r2SCAN meta-GGA predicts that Cu at the Σ3 (111)[1-10] symmetric tilt grain boundary in bcc Mo (one solute atom per 0.69 nm²) (remark: only its sign was checked against measurements) has a Rice-Wang change in the work of separation per solute atom (negative if embrittling) (solute at its most stable site on either fracture surface) of -0.28 eV and a change in the work of separation per area (solute at its most stable site on either fracture surface) of -0.07 J/m².

r2SCAN meta-GGA predicts that H solute at the Σ13 (510)/[001] symmetrical tilt grain boundary of fcc Cu (1 solute atom per 0.98 nm²) (remark: only its sign was checked against measurements) has a Rice-Wang change in the work of separation per solute atom (negative if embrittling) (solute at its most stable site on either fracture surface) of -0.43 eV and a change in the work of separation per area (solute at its most stable site on either fracture surface) of -0.07 J/m².